the RPA on a reaction (on r2SCAN's orbitals) predicts that HfMo2 in Fd-3m, cubic has an energy released on reaction with solid S (RPA) of 2.88 eV per S atom.

the RPA on a reaction (on r2SCAN's orbitals) gives half-Heusler MgCuSb in F-43m, cubic an energy released on reaction with solid S (RPA) of 2.40 eV per S atom.

the RPA on a reaction (on r2SCAN's orbitals) gives γ′-TaCo3 (reaction: uptake_S) an energy released on reaction with solid S (RPA) of 1.68 eV per S atom.

the RPA on a reaction (on r2SCAN's orbitals, with some energies from r2SCAN) gives MoAlGe in Fdd2, orthorhombic (reaction: uptake_S) (remark: with the correction of another form of a product) an energy released on reaction with solid S (RPA) of 1.89 eV per S atom.